compound & system & functional & remark & result \\
\hline
Hf$_{0.5}$Zr$_{0.5}$O$_{2}$ in the polar orthorhombic Pca2_1 phase & +1% biaxially strained (101) film, disorder represented by a single Hf$_{16}$Zr$_{16}$O$_{64}$ SQS, concerted polarization flip along the tetragonal pathway & r²SCAN & not checked against measurements & activation barrier for ferroelectric switching 54.9 meV per formula unit; half of the polarisation reversal 2P_s along the c-axis 49.3 μC/cm2 \\
EtSH adsorbed on graphite(0001) & molecular adsorption, coverage 0.77 nm⁻² & r2SCAN+rVV10 & - & closest nonbonded contact between adsorbate H and surface C 2.79 angstrom \\
gas-phase reaction CH3C(CH3)NCHCH2 → CH3C(CH3)NH + C2H2 & - & ωB97M-V//PBE0-D3(BJ) & not checked against measurements & 298 K enthalpy of reaction 142.7 kJ/mol \\
2H-WS$_{2}$:Sb (P63/mmc, [Sb] = 7.7×10²⁰ cm⁻³, 2.08% of S sites) & neutral dopants periodically arranged in the layered bulk, cell fixed to the undoped r2SCAN+rVV10 one, spin-orbit interaction omitted & r2SCAN on r2SCAN+rVV10 geometries & the same calculation in HSE06 missed its lab check & Drude effective mass for an equal density of holes in the rigid bands of the undoped host 0.791 m0; bare plasma energy for the same number of holes in the rigid bands of the undoped host 1.16 eV \\
amorphous SiOCN with 11% H (modelled as Si40O40N18C10H14) & reaction Si-N + CH3OH → Si-OCH3 + H-N of one molecule with one Si-N bond, mean over 3 typical bonds & PBE0-D3(BJ) on r2SCAN+rVV10 geometries & the same calculation in r2SCAN+rVV10 missed its lab check on reaction energies; the glass is a bond-switching model; at some sites the attacked bond doesn't fully break & reaction energy ΔE referenced to the isolated molecule and the bare glass, negative if favorable 1.20 eV \\
*CH$_{3}$NH$_{2}$ → *CH$_{2}$NH$_{2}$ + *H over Pt(111) & - & rev-vdW-DF2 & - & C-H separation at the saddle point for the dissociating bond 1.45 angstrom; absolute value of the transition-state imaginary frequency, frozen slab 968 cm⁻¹; net atomic Bader charges summed over the adsorbate in the transition state 0.31 e; ZPE correction to E$_{a}$,fwd -0.17 eV \\
gaseous SiH2ClI & name: chloroiodosilane & binary-encounter-Bethe (BEB) theory on G0W0 levels//ωB97X-D3(BJ) & not checked against measurements & electron energy E$_{max}$ at peak ionization cross section 60 eV \\
dissociation of Si(CH$_{3}$)$_{3}$(OC(CH$_{3}$)(CHC(CH$_{3}$)(O)))* into Si(CH$_{3}$)$_{2}$(OC(CH$_{3}$)(CHC(CH$_{3}$)(O)))* and CH$_{3}$* on Co(0001) & - & harmonic transition-state theory on r2SCAN+rVV10//rev-vdW-DF2 & the same calculation in rev-vdW-DF2 missed its lab check on barriers; DFT didn't follow the whole path & log10 k$_{fwd}$ (s⁻¹) at 200 °C -0.9; log10 k$_{fwd}$ (s⁻¹) at 300 °C 1.3; log10 k$_{fwd}$ (s⁻¹) at 400 °C 2.9; common logarithm of the reaction probability per molecule striking the surface from the gas at 300 °C -0.1 \\
the gas-phase protolysis AlH(CH3)2 + PH3 → Al(CH3)2(PH2) + H2 & - & transition-state theory with Eckart tunneling on ωB97M-V//ωB97X-D3(BJ) & this method missed its lab check on rates & log₁₀[k$_{∞}$(100 °C)/(cm³ molec⁻¹ s⁻¹)] -23.6; log₁₀[k$_{∞}$(200 °C)/(cm³ molec⁻¹ s⁻¹)] -21.5; log₁₀[k$_{∞}$(300 °C)/(cm³ molec⁻¹ s⁻¹)] -20.1; log₁₀[k$_{∞}$(400 °C)/(cm³ molec⁻¹ s⁻¹)] -19.0 \\
the gas-phase ligand exchange RuCl4 + SiH2I2 → RuCl3I + SiH2ClI & - & r2SCAN-D4//ωB97X-D3(BJ) & not checked against measurements; a ground state's spin is unsure; part of the path wasn't followed, so the barrier may be higher & enthalpy barrier at 298 K with respect to the free reactants on the singlet potential energy surface 52.8 kJ/mol \\
SiO2 on Si(001) (model 2) & Si dangling bond (backed by three Si, a model of the Pb1 centre) with added F near the interface, 1.1 Å into the Si from interface 2 & HSE & one site in one model; the site was built around H, so may be tight; a lower structure may be missing; not checked against measurements & binding energy referenced to interstitial fluorine 7.2 Å inside the silicon (positive when bound, Fermi level at the silicon valence band edge) 2.24 eV; binding energy with respect to the fluorine interstitial 7.2 Å deep in the silicon (positive when bound) for a Fermi level in the middle of the silicon band gap 2.86 eV; fluorine binding energy relative to its interstitial position 7.2 Å into the silicon (Fermi energy at the conduction-band minimum of Si, positive if favourable) 2.70 eV \\
N-doped 180° (010) domain wall (N on the O site) in the polar orthorhombic Pca2_1 phase of Hf$_{0.5}$Zr$_{0.5}$O$_{2}$ & with the tetragonal pattern kept and the polar layers in register, cations ordered in planes that alternate along c, at -1% biaxial strain across the polar axis, charge -1, defect at (0.25, 0.75, 0.25) of the non-polar parent's cell, 3-fold O site, one defect per 53 Å² of wall & r2SCAN+rVV10 & - & distance from N to its nearest bonded neighbor at the lowest-energy domain-wall site 2.05 angstrom; Bader charge on N at the lowest-energy domain-wall site -1.74 e; smallest N bond length, lower-energy domain 1.98 angstrom; net Bader charge of N in the lower-energy domain -1.66 e \\